{"formula": "NaGaGeSe4", "sg": "I-4", "xc": "DFT-PBEsol", "stiffness matrix element C33 [GPa]": 22.47, "stiffness matrix element C44 [GPa]": 11.42, "highest Gamma-point phonon wavenumber of the calculated cell [cm-1]": 281.1, "polycrystalline Poisson's ratio ν (Hill average)": 0.326, "longitudinal sound velocity vl (polycrystalline) [km/s]": 2.707, "polycrystalline transverse sound velocity [km/s]": 1.375}
{"formula": "intermetallic MgLaAl2", "sg": "P4/mmm", "xc": "optPBE-vdW", "stiffness matrix element C33 [GPa]": 101.6, "stiffness matrix element C44 [GPa]": 45.36, "polycrystalline Poisson's ratio ν (Hill average)": 0.199, "longitudinal sound velocity vl (polycrystalline) [km/s]": 5.223, "polycrystalline transverse sound velocity [km/s]": 3.201, "θD^el [K]": 364.3}
{"formula": "scandium nitride (Sc2N)", "sg": "P63mc", "xc": "DFT-PBEsol", "stiffness matrix element C33 [GPa]": 193.1, "stiffness matrix element C44 [GPa]": 28.08, "intraband plasma frequency ωp (isotropic average) [eV]": 2.977, "in-plane Drude plasma frequency [eV]": 3.297, "bare c-axis plasma frequency ωp,c [eV]": 2.204, "orientation-averaged ρλ product [10⁻¹⁶ Ω m²]": 15.10}
{"formula": "intermetallic CdNbNi2", "sg": "P4/mmm", "xc": "BEEF-vdW", "stiffness matrix element C33 [GPa]": 159.5, "stiffness matrix element C44 [GPa]": 75.76, "polycrystalline Poisson's ratio ν (Hill average)": 0.355, "longitudinal sound velocity vl (polycrystalline) [km/s]": 4.554, "polycrystalline transverse sound velocity [km/s]": 2.158, "θD^el [K]": 292.4}